We ran LAK + Boltzmann transport with a constant mean free path on beta-Ni3Sb (space group Fm-3m) (r2SCAN structure) (remark: the same calculation in r2SCAN missed its lab check; the lattice has imaginary phonons at 295 K in one or more functionals) and found that its apparent carrier density 1/(e·abs(⟨RH⟩)) at 295 K is 41.0 ×10²² cm⁻³ and its 295 K Hall mobility per nm of MFP is 0.224 cm²/(V s). We ran r²SCAN+rVV10 on the etch step (*Si)(*SiF)2SiF + HF(g) → (*Si)(*SiF)SiF2 + *SiHF (HF breaking the Si-Si chain bond) on Si(110), with one F on each top Si atom (1.25 nm² cell) and found that its Si-F distance at the transition state (a bond that the reaction forms) is 1.87 Å, its Si-H distance at the transition state (a bond that the reaction forms) is 1.77 Å, its fluorine–hydrogen separation in the transition state for the bond that breaks is 1.23 angstrom, its TS bond distance of the Si–Si bond cleaved in the reaction is 2.68 angstrom and its TS imaginary frequency (lower bound) is 1052 cm^-1. We ran r²SCAN on r²SCAN+rVV10 geometries on an S atom (bonded to H and C, and to Ir of the surface) of intact adsorbed BuSH on clean Ir(111) (areal coverage of 0.98 per square nanometer) and found that its ground-state Bader charge of S is 0.13 e, its S Bader charge (core-hole state, incl. hole charge) is -0.08 e and its Bader electron gain ΔN of the adsorbate in response to core ionization (overestimates the transferred charge) is 0.68. When interstitial H diffusion in vanadium nitride VN (space group P-6m2, hexagonal) (w/o tunneling, ∥ [001] (fastest axis), P_H2 = 1 bar, hypothetical dilute solid solution with no compound formed) is calculated with RPBE + harmonic transition-state theory on rescaled r²SCAN geometries and vibrations (remark: not checked against measurements), the log10 P (permeability in atoms/m/s, T = 100 °C) is -6.1, the log10 P (permeability in atoms/m/s, T = 400 °C) is 5.5 and the log10 P (permeability in atoms/m/s, T = 800 °C) is 10.8. When the breaking of the silicon-hydrogen bond in SiH(GeH3)F-H (a molecular model of SiGe) by the F⁻ ion in water (3 extra explicit H2O, [etchant] = 1 M, associative pathway) is calculated with LC-ωPBE-D3(BJ)/SMD//B3LYP-D4 (remark: this method missed its lab check), the Gibbs free energy of activation ΔG‡ at 25 °C for the greatest climb from the reactants or any previously reached minimum is 100.3 kJ mol⁻¹ and the log10(k_Eyring/s⁻¹) per bond at 25 °C with 1 mol/L etchant is -4.8. When the gas-phase dissociative ionization e⁻ + SnMe3Br → SnMe2Br⁺ + CH3 + 2 e⁻ is calculated with ωB97M-V//ωB97X-D3(BJ) (remark: not checked against measurements), the minimum energy thermochemically required for the reaction at 0 K is 9.84 eV. We ran HSE06 on r²SCAN geometries on an O atom (bonded to 1 In, 1 Ga and 1 Zn; 3.02 Å from the defect) at interstitial H (charge -1; as H on metal; nearest metals Zn at 1.7 Å, Zn at 1.8 Å, Ga at 2.2 Å, Zn at 2.9 Å and Zn at 3.1 Å) in In-Ga-Zn oxide (amorphous, 1:1:2 metal atomic ratio) (remark: such values missed their lab check; a learned potential made the glass; usually not the lowest form at this charge; includes a lasting rearrangement of the glass) and found that its ¹⁷O NMR quadrupolar coupling parameter C_Q is 5.50 MHz. When an O atom (bonded to 4 In at 2.14 to 2.36 Å) in amorphous In2O3 (a-In2O3) (quenched, defect-free, sample ID 1) is calculated with HSE06 on r²SCAN geometries (remark: such values missed their lab check; a learned potential made the glass), the ¹⁷O NMR quadrupolar coupling parameter C_Q is -2.66 MHz. When gaseous Ir(hfac)(C2H4)⁻ (doublet, anion of: (ethylene)(hexafluoroacetylacetonato)iridium) is calculated with ωB97X-D3(BJ), the shortest central atom–ligand distance d(Ir–O) is 2.095 angstrom, the longest Ir–O distance from the central atom to a ligand is 2.137 angstrom, the shortest central atom–ligand distance d(Ir–C) is 2.032 angstrom, the longest Ir–C distance from the central atom to a ligand is 2.042 angstrom, the smallest C2H4-Ir-O angle is 117 degrees and the largest C2H4-Ir-O angle is 155 degrees. We ran PBE0-D3(BJ)//ωB97X-D3(BJ) on the gas-phase dissociation MoCpMe(CO)3 → MoCp(CO)3 + CH3 (remark: not checked against measurements) and found that its bond dissociation energy (BDE) at 0 K is 1.86 eV. We ran r²SCAN+rVV10 on atomic Cl adsorbed on bare Mo(110) (coverage 0.89 per nm²) and found that its shortest bond from adsorbate Cl to surface Mo is 2.50 angstrom. We ran r2SCAN meta-GGA on F on O's site next to Si on Hf's site in monoclinic HfO2 (space group P21/c) (charge +1, on the O site with 3 Hf at 2.04 to 2.14 Å, atom: Si with 5 O at 1.71 to 1.84 Å, part of the defect) and found that its ground-state Bader charge of Si is 3.17 e. We ran r²SCAN+rVV10 on the reaction Si-N + NH3 → Si-NH2 + H-N of one molecule with one Si-N bond in H-containing amorphous SiOCN (11 at.% H, simulated as Si40O40N18C10H14) (search over bonds of this kind, lowest result) (remark: this method missed its lab check on reaction energies; the glass is a bond-switching model) and found that its reaction energy relative to the gas-phase molecule and the pristine glass (negative = exothermic) is -1.08 eV. When gaseous Pd(allyl)2 (name: bis(allyl)palladium) is calculated with B2GP-PLYP-D3(BJ)//ωB97X-D3(BJ) (remark: not checked against measurements; the ion is at best metastable), the EA_ad is -0.19 eV and the vertical electron detachment energy of the anion is 0.54 eV. We ran HSE06-D3(BJ)//r²SCAN+rVV10 on the reaction Cl* + aniline → NHPh* + HCl on Cl-covered α-cristobalite SiO2(101) (Cl coverage 4.9 nm⁻²) (in-plane cell area 1.63 nm²) (remark: r2SCAN+rVV10 missed its lab check on barriers) and found that its ETS − EIS, with the adsorbed state as initial state (IS) is 1.11 eV and its apparent barrier (transition state vs. separated reactants) is 0.63 eV. When an O atom (bonded to 1 In, 1 Ga and 1 Zn; 3.28 Å from the defect) at an O vacancy (charge +2; the missing O was bonded to 2 In and 1 Ga; nearest metals In at 2.6 Å, In at 2.6 Å, Zn at 2.8 Å, In at 2.9 Å and Ga at 3.1 Å) in non-crystalline InGaZnO4 formed by cooling at 270 kelvin per picosecond is calculated with HSE06 on r²SCAN geometries (remark: such values missed their lab check; a learned potential made the glass), the ¹⁷O NMR quadrupolar coupling parameter C_Q is 4.92 MHz.